Computed values

the aqueous cleavage of the W-O bond of WO2(OH)-OWO2OH (a cluster model of WO3) by acetic acid, 3 further explicit waters, etchant at 1 mol/L, a path on which the metal first binds the new group | ωB97M-V/SMD//B3LYP-D4 (remark: this method missed its lab check; includes the metal's uptake of water; the metal may hold too few waters; forms with a further bridge, which can be much lower, were left out) | electronic energy change from the separated reactants to the first transition state (forming the W-O bond): -104.6 kJ/mol | ΔE$_{elec}$(separated reactants → IM1, bond unbroken, new metal-bound group other than H2O): -128.3 kJ/mol | ΔE$_{elec}$ of the H-transfer transition state TS2 vs. separated reactants: -100.9 kJ/mol | electronic energy ΔE of intermediate 2 measured from the isolated reactants, with the bond retained and a new non-aqua ligand on the metal: -106.3 kJ/mol | third-step (W–O bond scission) transition-state electronic energy relative to the reactants at infinite separation: -77.1 kJ/mol
SiO$_2$ on Si$_{0.5}$Ge$_{0.5}$(001) with the in-plane lattice parameter of the Si$_{0.5}$Ge$_{0.5}$ fixed to that of Si, Si dangling bond (backed by two Si and one Ge, a centre of the Pb family) with P in place of the Si near the interface, distance from interface 1 into the Si$_{0.5}$Ge$_{0.5}$: 0.9 Å | HSE06 hybrid DFT (remark: one site in one model; shallow levels aren't counted) | stable charge state across the Si$_{0.5}$Ge$_{0.5}$ band gap: 0.00 e
TS for the homogeneous vapor-phase exchange of ligands that converts TaBr$_5$ and BCl$_3$ into TaBr$_4$Cl and BBrCl$_2$, singlet channel, step 1 out of 2 | ωB97X-D3(BJ) | imag. freq. (abs. value): 106 1/cm | sum of Hirshfeld atomic charges Σq over the fragment from reactant 1: -0.01 e
Ti-doped polar orthorhombic Hf$_{0.5}$Zr$_{0.5}$O$_2$ (Pca2₁) with Ti on 12.5% of cation sites, single-domain (111) epitaxial film at -2% in-plane biaxial strain, single Hf$_{14}$Zr$_{14}$Ti$_4$O$_{64}$ SQS, 1 ∥ long axis, 3 ∥ polarization defined relative to the fluorite phase | DFT-LDA (remark: not checked against measurements) | piezoelectric coefficient e$_{33}$: -2.12 C/m² | piezoelectric coefficient e$_{31}$: -1.29 C/m² | piezoelectric coefficient e$_{32}$: -1.85 C/m² | piezoelectric coefficient e$_{15}$: -0.21 C/m² | piezoelectric coefficient e$_{24}$: 0.91 C/m²
C$_2$H$_6$ on Si(100)(2×1) with a single NH$_2$ and a single H on each dimer, the NH$_2$ groups aligned on one side of the row, adsorbed as the whole molecule, 0.85 per square nanometre | rev-vdW-DF2//r²SCAN+rVV10 (remark: not checked against measurements) | adsorption energy E$_{ads}$ (negative = exothermic): -0.21 eV
alpha-SnO, vacancy on the O sublattice paired with a H interstitial defect, charge +1, Cs but nearly D2d symmetry, atom: the defect's H, with 4 Sn and 4 O as neighbours | r2SCAN meta-GGA (remark: the H fills the vacancy) | largest eigenvalue of the on-site force-constant matrix (all other atoms held fixed): 2.68 eV/Å² | on-site force constant along the intermediate principal axis (all other atoms fixed): 2.55 eV/Å² | self-force constant along the softest principal axis with the rest of the lattice frozen: 0.64 eV/Å² | ΔZPE (H − D, harmonic approximation): 37 meV
beta-Ga$_2$O$_3$, Ga-site Mo, charge 0, spin 3/2, on the Ga site with 6 O at a mean 2.00 Å, about Cs symmetry, nucleus: Ga with 6 O at 1.93 to 2.08 Å, 3.09 Å from the atom with the most spin, mean of 2 alike | DD-PBE0 on HSE06 geometries | ⁶⁹Ga quadrupole coupling constant: -7.36 MHz | Voronoi atomic spin population ρ: 0.008 electrons
amorphous In-Ga-Zn-O (In:Ga:Zn = 1:4:1), O atom (bonded to 1 In and 2 Ga; to 2 In and 2 Ga without the defect; 2.61 Å from the defect) at an O vacancy (charge 0; the missing O was bonded to 3 Ga; nearest metals Ga at 2.2 Å, Ga at 2.3 Å, Ga at 2.3 Å, Zn at 2.8 Å and Ga at 3.1 Å) | r2SCAN meta-GGA (remark: not checked against measurements; a learned potential made the glass; includes a lasting rearrangement of the glass; with the core hole its sign may differ) | initial-state chemical shift of the O 1s binding energy from its mean in the defect-free film: 0.50 eV | initial-state O 1s core-level binding energy shift relative to the same atom in the defect-free structure: 0.05 eV
inward diffusion of C at the ferromagnetic Co(0001) surface, 2.1 C atoms/nm², from its most stable site up to 2.15 Å deep to that 2.15 to 4.3 Å deep | RPBE + harmonic transition-state theory on rescaled rev-vdW-DF2 geometries and vibrations (remark: the same calculation in rev-vdW-DF2 missed its lab check; a lower route may have been missed) | lg(k/s⁻¹) at 200 °C: -5.0 | lg(k/s⁻¹) at 300 °C: -1.9 | lg(k/s⁻¹) at 400 °C: 0.4
bare Mo(110), band of the symmetric C-H stretch of CH3 bonded to Ga (one mode per cell) at the reacting site after the step GaMe3 → GaMe2* + Me*, 1.1 nm² cell | rev-vdW-DF2 (remark: the product may have lower forms) | mean bond length ⟨r⟩ of the stretching bonds: 1.101 Å
an extra Ni atom in amorphous Al3O3N, charge +1, mean over cells | r2SCAN meta-GGA (remark: not checked against measurements; a learned potential made the glass; a lower path may be missing; the glass settles at the lowest site, which raises the barrier) | migration energy barrier to a distance of 10 Å, referenced to the lowest site: 1.99 eV
hydroxylated wurtzite-structure ZnO(10-10) slab with 3.0 on-top OH, 3.0 bridging OH and 3.0 H$_2$O per nm², reaction O-H* + Hf(NMe2)4 → O-Hf(NMe2)3* + HNMe2 (first ligand exchange), 1.34 nm² slab cell | HSE06-D3(BJ)//r²SCAN+rVV10 (remark: not checked against measurements; includes a rearrangement after desorption) | E$_{des}$ (product): -0.09 eV
amorphous In-Ga-Zn-O (In:Ga:Zn = 2:3:1), O atom (bonded to 3 In and 1 Ga at 1.98 to 2.29 Å), defect-free quenched configuration #4 | r²SCAN with semicore states (remark: such values missed their lab check; a learned potential made the glass) | oxygen-17 quadrupolar coupling C_Q: -0.76 MHz
reaction Mo(N(CH3)2)4* → Mo(CH3NCH2)(N(CH3)2)3* + H* on Si-terminated tetragonal MoSi2(112) | r²SCAN+rVV10//rev-vdW-DF2 (remark: this method puts whole depositions too far uphill) | reaction energy with each species adsorbed separately: -0.35 eV
amorphous HfO$_2$/monolayer WSe$_2$ stack, W atom (bonded to 5 Se at 2.49 to 2.53 Å and 2 W at 3.09 to 3.11 Å; 2.5 Å from the defect's centre; 3.1 Å into the monolayer WSe2 from the other interface) at a Se vacancy (charge 0; 1.6 Å into the monolayer WSe2 from the interface) in a stack | HSE06 on HSE06+D3(BJ) geometries (remark: one small model of the interface) | IAO atomic charge of tungsten in the electronic ground state: 0.28 e
the gas-phase reaction Co(MeCp)(cod) → Co(cod) + MeCp, cod: 1,5-cyclooctadiene | a collision-limit estimate on CCSD(T)//PBE0-D3(BJ) (remark: not checked against measurements; the program warned about an electronic state) | upper-limit estimate of log10(k$_∞$ / s⁻¹) at T = 200 °C: -26.5 | upper-limit estimate of log10(k$_∞$ / s⁻¹) at T = 300 °C: -18.1 | upper-limit estimate of log10(k$_∞$ / s⁻¹) at T = 400 °C: -12.2
Si$_2$Cl$_6$* on Mo$_3$Si(110) (Si-terminated) with 14.8 F per nm² pre-adsorbed, simulation cell of 1.35 nm² in the surface plane | optB88-vdW//rev-vdW-DF2 (remark: the same calculation in rev-vdW-DF2 missed its lab check on clean surfaces; the surface itself rearranges; the layer rearranges into a lower form than its reference; may include a further rebuilding of the surface) | E$_{ads}$ (negative if bound): -0.62 eV
the reaction Rh(CH2CHCHCH2)(Cp)* → Rh(CH2CHCHCH)(Cp)* + H* on Rh(111) precovered with 10.2 O per nm², 1.57 nm² cell | optB88-vdW//rev-vdW-DF2 (remark: the same calculation in rev-vdW-DF2 missed its lab check on clean surfaces' barriers; it binds differently on the clean surface) | coverage-induced shift of the transition-state energy from its clean-surface value, both relative to the gas phase: 1.83 eV
homogeneous gas reaction in which SiHCl$_3$ and SiF$_4$ swap ligands to yield SiHCl$_2$F and SiClF$_3$ | transition-state theory with Eckart tunneling on ωB97M-V//ωB97X-D3(BJ) (remark: not checked against measurements) | log₁₀ of the rate coefficient in cm³ molecule⁻¹ s⁻¹ at 100 °C in the high-pressure limit: -36.6 | log₁₀ of the rate coefficient in cm³ molecule⁻¹ s⁻¹ at 200 °C in the high-pressure limit: -31.9 | log₁₀ of the rate coefficient in cm³ molecule⁻¹ s⁻¹ at 300 °C in the high-pressure limit: -28.8 | log₁₀ of the rate coefficient in cm³ molecule⁻¹ s⁻¹ at 400 °C in the high-pressure limit: -26.6
(10-10) face of AlN with no preadsorbed species, etch step SF6(g) → 3 F (each on 1 Al) + SF3 (on 1 N) (SF6 breaking its S-F bond), periodic slab with a lateral area of 0.93 nm² | HSE06-D3(BJ)//r²SCAN+rVV10 | calculated electronic band gap of the thin slab prior to the step, with surface states included: 3.89 eV | slab HOMO energy vs. vacuum before the reaction step: -6.34 eV | E$_{LUMO}$ − E$_{vac}$ of the slab before reaction: -2.45 eV | calculated E$_g$ of the thin slab with adsorbed products, surface states included: 2.02 eV
amorphous In-Ga-Zn-O (In:Ga:Zn = 4:1:1), In atom (bonded to 5 O; to 6 O without the defect; 2.50 Å from the defect) at an O vacancy (charge +2; the missing O was bonded to 2 In, 1 Ga and 1 Zn; nearest metals Zn at 2.2 Å, Ga at 2.3 Å, In at 2.5 Å, In at 2.5 Å and Ga at 3.2 Å) | r2SCAN meta-GGA (remark: such values missed their lab check, which had only other elements; a learned potential made the glass; includes a lasting rearrangement of the glass) | ¹¹⁵In NMR quadrupolar coupling parameter C_Q: 177 MHz | asymmetry parameter η of the electric field gradient tensor: 0.62
transition state of the gas-phase abstraction Mo((CH3)3CN)2Cl2 + SiH3 → Mo((CH3)3CN)2Cl + SiH3Cl, doublet pathway | ωB97X-D3(BJ) | imag. freq. (abs. value): 126 1/cm | d(Mo–Si) of the additional bond between the reactants: 2.76 Å | Mo–Si Mayer BO (additional inter-reactant bond): 0.45 | sum of Hirshfeld atomic charges Σq over the fragment from reactant 1: -0.06 e | net spin population (α − β) on the first reactant moiety: 0.76
orthorhombic Pt$_2$W (Immm, no. 71) | RPBE + Boltzmann transport (remark: the same calculation in r2SCAN missed its lab check) | electron-phonon resistivity at 373 K along [100]: 12.5 uOhm cm | electron-phonon resistivity at 373 K along [010]: 26.5 uOhm cm | ρ$_c$(373 K), phonon-limited: 49.2 uOhm cm | direction-averaged phonon-limited resistivity at 373 K: 21.7 uOhm cm
bare Ir(111), C atom (bonded to 3 H and C; one of 4 alike) of intact adsorbed Zr(NEtMe)4, coverage 0.63 per nm² | r²SCAN+rVV10 | length of the C–H bond: 1.09 Å | internuclear distance of the carbon-carbon bond: 1.52 Å | Δz above the uppermost heavy atom of the adsorbate-free surface: 4.3 Å